Calculated properties

Q: What does LDA give for Cs3BiSbBr9 (P3m1)?
A: The calculated band gap is 2.06 eV.

Q: What does HSEsol give for AlScO₃ (No. 156)?
A: The calculated band gap is 5.18 eV.

Q: What does PBEsol give for the (010) surface of RuIrO4 (Cmmm) (9.5 Å film)?
A: The work function is 5.81 eV.

Task: estimate the PBE result for the (100) surface of BiSi₂NbO₈ (No. 119) (thickness t = 3.4 Å).
Answer: mean distance to the nearest neighbour 1.726 Å, distance between the film's outermost nuclei 2.604 Å and shortest distance between two atoms 1.623 Å